Calculated properties

| Formula | System | Method | Remark | Result |
|---|---|---|---|---|
| Al2O3/Al0.25Ga0.75N(0001) | O atom (bonded to 3 Al at 1.82 to 1.85 Å; 1.5 Å from the defect's centre; 3.7 Å into the amorphous Al2O3 from the interface at the Ga face (0001) of Al0.25Ga0.75N) at an O vacancy (charge +2; 2.7 Å into the amorphous Al2O3 from the interface at the Ga face (0001) of Al0.25Ga0.75N) in a stack | r2SCAN ΔSCF on HSE06 geometries | atoms' shifts narrowly missed their lab check; one small model of the interface; the glass has partly ordered | core-level O 1s binding-energy shift (relative to the same atom without the defect) 2.67 eV |
| amorphous InGaZnO4 with 6.9 OH per nm² | O atom (in C2H7GaNO; bonded to H and Ga; accepting an H bond from O) of the adsorbed product of the step O-Ga(NMe2)2* + H2O → O-Ga(NMe2)(OH)* + HNMe2 (earlier: Ga(NMe2)3 monomer binds at O-H and loses NMe2 as HNMe2), coverage 0.86 per nm² | r2SCAN ΔSCF on r2SCAN+rVV10 geometries | not checked against measurements; one small patch, and a learned potential made the glass; the surface is metastable, as it has a lower form; the product may have lower forms | core-level O 1s binding-energy shift (relative to O bonded to 2 H in gaseous H2O) -3.07 eV; initial-state part of the O 1s shift (relative to O bonded to 2 H in gaseous H2O) -0.16 eV; final-state (screening) part of the O 1s shift (relative to O bonded to 2 H in gaseous H2O) -2.91 eV |